Simulation summary

## 4H-SiC in P63mc, B on C's site next to Mg on Si's site, on the quasi-cubic site of C and the quasi-cubic site of Si, net spin 2 μB at charge +1 and 1 μB at charge 0, in a metastable form at charge 0
HSE06 results
remark: one charge is never the lowest (negative U); such values missed their lab check
luminescence band width at 0 K for capture of an electron by the defect with charge +1: 0.35 eV
emission linewidth at 0 K for hole capture by the 0 charge state: 0.37 eV

## rutile SnO2 in P42/mnm, Ga on Sn's site, net spin 1 μB at charge 0 and 0 μB at charge -1
DD-r2SCAN results
remark: such values missed their lab check
luminescence band width at 0 K for capture of an electron by the defect with charge 0: 0.54 eV

## corundum (aluminium oxide), substitutional Hg on the Al site (Hg_Al), total magnetization (μB): 1 for q = -2, 0 for q = -3
DD-r2SCAN results
remark: such values missed their lab check
emission linewidth at 0 K for hole capture by the -3 charge state: 0.69 eV

## cubic yttrium(III) oxide in No. 206, substitutional Ni on the Y site (Ni_Y), 6-fold O-coordinated Y site, mean distance 2.28 Å, total magnetic moment 2 μB for q = -1 and 1 μB for q = -2, metastable configuration for q = -2
HISS results
remark: a lower electronic state was found; one vibration describes it poorly; the host also self-traps holes; such values missed their lab check
emission linewidth at 0 K for hole capture by the -2 charge state: 0.46 eV

## AlN (aluminium nitride), substitutional P on the Al site (P_Al), total magnetization (μB): 0 for q = 0, 1 for q = -1
DD-r2SCAN results
remark: one charge is never the lowest (negative U); such values missed their lab check
emission linewidth at 0 K for hole capture by the -1 charge state: 0.58 eV

## MgO (magnesia), substitutional Pb on the Mg site (Pb_Mg), total magnetization (μB): 1 for q = +1, 0 for q = 0
HISS results
remark: such values missed their lab check
luminescence band width at 0 K for capture of an electron by the defect with charge +1: 0.81 eV
emission linewidth at 0 K for hole capture by the 0 charge state: 0.73 eV

## baddeleyite-type hafnium dioxide, Si–C defect pair (Si_Hf–C_O), 4-fold Hf-coordinated O site, mean distance 2.20 Å, total magnetic moment 0 μB for q = +2 and 1 μB for q = +1, metastable configuration for q = +2
HSE06 results
remark: it has rearranged away from the named sites; one charge is never the lowest (negative U); the host also self-traps holes; such values missed their lab check
emission linewidth at 0 K for hole capture by the +1 charge state: 0.54 eV

## beta-trisilicon tetranitride, vacancy–O defect pair (V_N–O_N), at N sites with 3 Si neighbors (average 1.73 Å) and 3 Si neighbors (average 1.74 Å), spin moment 0 μB in the +2 charge state and 1 μB in the +1 charge state, with the +2 charge state in a metastable structure
DD-r2SCAN results
remark: one charge is never the lowest (negative U); the pair isn't bound at some charges; such values missed their lab check
luminescence band width at 0 K for capture of an electron by the defect with charge +2: 0.57 eV
emission linewidth at 0 K for hole capture by the +1 charge state: 0.53 eV